When O6SSb2 [Ccce, No. 68] is calculated with DFT-PBEsol (remark: doubtful), the hole effective mass (harmonic mean over directions) is 1.131 m0. We ran DFT-r2SCAN on scandium orthophosphate (ScPO4) [Cmcm, No. 63] (remark: doubtful) and found that its hole effective mass (harmonic mean over directions) is 1.872 m0. We ran WC on layered LiCrO2 [R-3m] (+1.6% uniaxial strain along [0001]) (remark: not the ground state; doubtful) and found that its hole effective mass (harmonic mean over directions) is 3.676 m0. When beta-lithium nitride (shear strain of +3% between the [11-20] and [1-100] directions) is calculated with BLYP, the hole effective mass (harmonic mean over directions) is 1.019 m0, the E(ε) − E(0) is 0.809 meV/atom and the shear component of the stress tensor is 0.865 GPa. When NaCaLuH6 [P-6] (+1.6% biaxial strain in the (11-20) plane) is calculated with DFT-r2SCAN (remark: doubtful), the hole effective mass (harmonic mean over directions) is 1.311 m0. When Lu2GeTe [I-42d] is calculated with DFT-PBEsol, the hole effective mass (harmonic mean over directions) is 0.443 m0. When 15R-zinc(II) sulfide [R3m, No. 160] (uniaxial strain ∥ [0001]: -1.5%) is calculated with DFT-PBEsol, the hole effective mass (harmonic mean over directions) is 0.399 m0, the E(ε) − E(0) is 1.830 meV/atom and the uniaxial stress σ (positive in tension) is -1.860 GPa. In experiments on unstrained ZnS (phase not stated), the hole mass is 0.58 m_e. We ran DFT-r2SCAN on Ag4O4S4SbY3 [I4mm, No. 107] (remark: doubtful) and found that its hole effective mass (harmonic mean over directions) is 1.905 m0. We ran DFT-r2SCAN on AgBr2Cs [P4/nmm, No. 129] and found that its hole effective mass (harmonic mean over directions) is 1.060 m0, its polycrystalline shear modulus in the Voigt-Reuss-Hill approximation is 4.52 GPa, its E_Hill is 12.49 GPa, its stiffness matrix element C11 is 23.18 GPa and its stiffness matrix element C12 is 21.84 GPa. We ran r2SCAN+D3(BJ) on HP1-SiS2 [P21/c] (-2.4% uniaxial strain along [001]) and found that its hole effective mass (harmonic mean over directions) is 1.363 m0, its E(ε) − E(0) is 2.372 meV/atom and its uniaxial stress σ (positive in tension) is -1.322 GPa. We ran DFT-PBEsol on Al6As7In2P [P3m1, No. 156] and found that its hole effective mass (harmonic mean over directions) is 0.238 m0. We ran DFT-PBEsol on InGa2Al3As6 [P3m1] (remark: doubtful: the gap is so narrow that the bands may be inverted) and found that its hole effective mass (harmonic mean over directions) is 0.146 m0. We ran DFT-PBEsol on Mg6O8Sn [Fm-3m, No. 225] (-0.75% (001) biaxial strain) (remark: doubtful) and found that its hole effective mass (harmonic mean over directions) is 1.509 m0. We ran vdW-DF-C09 on I6K2RbTl3 [C2/m, No. 12] and found that its hole effective mass (harmonic mean over directions) is 1.165 m0. When CaMo2O4 [I4_1/amd, No. 141] is calculated with SCAN+rVV10, the hole effective mass (harmonic mean over directions) is 0.806 m0 and the maximum spin magnetic moment on a single atom is 2.107 μ_B. When B4BiP3 [I-42m, No. 121] is calculated with SOGGA11, the hole effective mass (harmonic mean over directions) is 0.274 m0, the polycrystalline shear modulus in the Voigt-Reuss-Hill approximation is 123.7 GPa, the E_Hill is 289.6 GPa, the stiffness matrix element C11 is 276.6 GPa and the stiffness matrix element C12 is 79.32 GPa. When bismuth oxysulfide (Bi2O2S) [Pnnm, No. 58] (+1% (100) biaxial strain) is calculated with DFT-r2SCAN (remark: doubtful), the hole effective mass (harmonic mean over directions) is 0.881 m0. When Co2GeNb2Si [P-4m2, No. 115] (uniaxial strain ∥ [001]: +1.2%) is calculated with DFT-r2SCAN (remark: doubtful), the hole effective mass (harmonic mean over directions) is 0.573 m0. We ran DFT-r2SCAN on Ga2TeSe [P-3m1] and found that its hole effective mass (harmonic mean over directions) is 0.263 m0. When powellite (calcium molybdate) is calculated with HISS (remark: doubtful), the hole effective mass (harmonic mean over directions) is 1.983 m0. When dimorphite (As4S3) [Pnma] (+1% biaxial strain in the (001) plane) is calculated with r2SCAN+D3(BJ), the hole effective mass (harmonic mean over directions) is 2.434 m0. We ran HLE17 on HfZrS3Se [Cm] and found that its hole effective mass (harmonic mean over directions) is 0.542 m0. We ran DFT-PBEsol on P8SiSn3Zn4 [C2, No. 5] and found that its hole effective mass (harmonic mean over directions) is 0.199 m0. We ran DFT-PBEsol on Al2AsGa3P4 [R3m, No. 160] (+1.5% (0001) biaxial strain) and found that its hole effective mass (harmonic mean over directions) is 0.228 m0, its E(ε) − E(0) is 5.098 meV/atom and its mean in-plane stress σ∥ (positive = tensile) is 2.661 GPa.